{"formula": "the gas-phase reaction TeMe(OtBu) → TeMe + OtBu", "xc": "PBE0-D3(BJ)", "Te-O distance to the leaving ligand in the reactant [Å]": 1.962, "total Wiberg-Mayer bond order to the leaving ligand": 0.81, "relaxed force constant of the bond that breaks [N/m]": 304, "Bader charge on the leaving ligand in the reactant [e]": -0.56, "electronic dissociation energy to unrelaxed fragments [kJ/mol]": 245}
{"formula": "amorphous indium gallium oxide with an atomic In:Ga ratio of 1:2", "case": "O atom (bonded to 2 In and 2 Ga; 3.79 Å from the defect) at interstitial H (charge -1; as a hydroxyl; nearest metals In at 2.6 Å, In at 2.7 Å, Ga at 2.9 Å, Ga at 3.0 Å and Ga at 3.2 Å)", "xc": "DFT-r2SCAN", "remark": "not checked against measurements; a learned potential made the glass; metals trap two of the electrons, and in HSE06 such forms are almost never as stable as charge +1; includes a lasting rearrangement of the glass; without the cell's charged background, about 0.2 eV higher per unit of positive charge; with the core hole its sign may differ", "initial-state O 1s binding-energy shift (relative to its element's mean in the defect-free film) [eV]": 0.61, "initial-state O 1s binding-energy shift (relative to the same atom without the defect) [eV]": -0.04}
{"formula": "SiO2/Rh(100) interface with fcc Rh and a thin melt-quenched SiO2 layer", "case": "39 atoms/nm² layer, averaged over 2 samples, 116 Å² surface cell", "xc": "DFT-r2SCAN", "remark": "a learned potential made the layer", "mean Rh-O bond length between added atoms and the substrate [Å]": 2.15, "mean Rh-Si bond length between added atoms and the substrate [Å]": 2.55}
{"formula": "gas-phase reaction (CH3)2NNH2 → CH3NNH2 + CH3", "xc": "optB88-vdW//PBE0-D3(BJ)", "remark": "not checked against measurements", "reaction enthalpy at 298 K [kJ/mol]": 248.6}
{"formula": "4H-carborundum", "case": "Be at the Si position (BeSi), Si_h site, net magnetic moment 2 μB when the charge is 0 and 1 μB when it is -1", "xc": "DD-r²SCAN + one-dimensional multiphonon theory with HSE06 coupling", "remark": "the spin is unsure; the carrier changes its orbital on the way; from an extrapolated curve; near or past the s-wave limit, so it only shows fast capture; such values missed their lab check badly, and real capture can be far faster", "direct multiphonon capture cross-section at 300 K (hole capture at charge -1) [cm²]": 1.2e-12}
{"formula": "pristine RuAl(110)", "case": "Ru atom (in O3Ru; bonded to 3 O, and to 2 Ru of the surface) of reacted RuO4 (split into O2Ru (on Al and Ru) and 2 × O (on Al and Ru)), adsorbed at a surface density of 1.00 × 10¹⁴ per cm²", "xc": "PBEsol ΔSCF on r²SCAN+rVV10 geometries", "remark": "not checked against measurements; other products may be lower; less sure for a transition metal in a compound", "core-level Ru 3d5/2 binding-energy shift (relative to Ru bonded to 4 O in gaseous RuO4, after adding the adsorbate-free surface's work function) [eV]": -9.27}
{"formula": "gaseous SiF4(thf)⁻", "case": "doublet, in loosely held pieces, anion of: tetrafluoro(tetrahydrofuran)silicon", "xc": "ωB97X-D3(BJ)", "remark": "the ion is at best metastable", "Hirshfeld charge on the Si atom [e]": 0.23, "least positive Hirshfeld charge on one F atom [e]": -0.31, "most positive Hirshfeld charge on one F atom [e]": -0.26, "Hirshfeld spin population on the Si atom": 0.71, "lowest Hirshfeld spin population on one F atom": 0.03, "highest Hirshfeld spin population on one F atom": 0.11}
{"formula": "the 180° domain wall on (10-10) in wurtzite BN", "case": "the zigzag inversion boundary IDB*, at +2% biaxial strain across the polar axis", "xc": "HSE06 on r²SCAN+rVV10 geometries", "remark": "not checked against measurements; small changes of the gap are unreliable", "calculated band gap (of a single domain, on the supercell's k-mesh) [eV]": 6.82, "calculated band gap (with the walls, on the supercell's k-mesh) [eV]": 6.74, "valence band edge relative to a single domain's [eV]": 0.00, "conduction band edge relative to a single domain's [eV]": -0.08}